Computed values

Formula; Symmetry; System; Method; Lowest optical phonon frequency at Γ (imaginary shown as negative) [1/cm]
Ti₂HfC₄; Immm; -; MACE-MPA-0 (machine-learned potential); 60.60
NbRb₃Te₄; I4̄3m; -; BEEF-vdW; 35.45
Ga₂InAgLa; Imm2; -; PET-OMat-S (machine-learned potential); 51.95
C₁₀H₂₄N₂NiO₆; C2; at 3 GPa; rVV10; -35.20